Calculated properties

formula & space group & case & theory & remark & result \\
\hline
Si & Fd-3m & ordered alloy with C on 1 of 32 Si sites, neutral Si31C cell of symmetry I-43m, in tension along [111], other stresses relaxed & PBEsol & not checked against measurements; earlier instabilities weren't tested; the crystal gives way abruptly & ideal strength in tension (first peak of the true stress vs. strain curve) 19.3 GPa; nominal tensile strain at the stress maximum 14.4 % \\
gallium nitride (GaN) & P63mc & ordered alloy with aluminum at a site fraction x = 1/4 on the gallium sublattice, hexagonal wurtzite, P3m1-symmetric Ga3AlN4 cell with no net charge, containing pure Al (0001) atomic layers, stretched along [0001], free of lateral and shear stress & r2SCAN & not checked against measurements; earlier instabilities weren't tested & ideal strength in tension (first peak of the true stress vs. strain curve) 36.4 GPa; nominal tensile strain at the stress maximum 14 %; relative change in ideal tensile strength (ITS) compared with the undoped material 5.2 % \\
aluminum nitride (AlN) & P63mc & ordered alloy with scandium at a site fraction x = 1/2 on the aluminum sublattice, hexagonal wurtzite, P3m1-symmetric AlScN2 cell with no net charge, containing pure Sc (0001) atomic layers, stretched along [0001], free of lateral and shear stress & HSE06 on r2SCAN geometries & not checked against measurements; earlier instabilities weren't tested & ideal tensile strength (ITS) estimate at the critical strain from r2SCAN 30.8 GPa \\
gallium arsenide (GaAs) & F-43m & under [110] uniaxial tensile stress & RPBE & the same calculation in r2SCAN missed its lab check & ideal strength in tension (first peak of the true stress vs. strain curve) 10.9 GPa \\